MS-B86bl gives Ce2U2B3C5 [Pmm2] (remark: doubtful: it includes the strain energy of another functional's geometry) a ΔH_mix relative to U₄B₃C₅ (Pmm2) and Ce₄B₃C₅ (Pmm2) of 10.78 meV per atom.

MS-B86bl predicts that CeU3B3C5 [Pmm2] (remark: doubtful: it includes the strain energy of another functional's geometry) has a ΔH_mix relative to U₄B₃C₅ (Pmm2) and Ce₄B₃C₅ (Pmm2) of 15.35 meV per atom.